{"formula": "orthorhombic ZrPtGa2", "sg": "Pnma, #62", "xc": "r2SCAN+SOC", "remark": "doubtful: it includes the strain energy of another functional's geometry", "ΔEf [eV atom⁻¹]": -0.83}
{"formula": "trigonal MnTe2", "sg": "P-3m1, #164", "xc": "LDA", "remark": "doubtful", "bulk elastic modulus [GPa]": 43, "measured": "MnTe2 (pyrite, Pa-3): bulk modulus = 32.4 GPa"}